Simulation summary

gaseous VEt4 (name: tetraethylvanadium) was studied in ωB97X-D3(BJ), where its V–C interatomic distance (central atom to ligand) equals 2.008 angstrom, its smallest C–V–C valence angle equals 104 degrees and its largest C–V–C bond angle equals 113 degrees.